Simulation summary

Sc$_6$As$_3$PS$_2$ (space group C2/m, #12), neutral interstitial scandium, periodic cell with 36 atoms; SG4; D(E) averaged from about 0.4 eV below to about 0.4 eV above E$_F$ 0.424 states/eV per atom
AuCu5Sn6 (space group R-3), In substituting for Sn, 1 in 12; N12; D(E) averaged from about 0.4 eV below to about 0.4 eV above E$_F$ 0.331 states/eV per atom
Hf$_6$NiGa$_2$ (space group P-62m, #189); vdW-DF3-opt1; D(E) averaged from about 0.4 eV below to about 0.4 eV above E$_F$ 0.961 states/eV per atom
Ba$_3$ScBi$_2$O$_9$ (space group P-3m1, #164), bismuth-site germanium, on 1 of 4 sublattice sites; HSE; D(E) averaged from about 0.4 eV below to about 0.4 eV above E$_F$ 0.056 states/eV per atom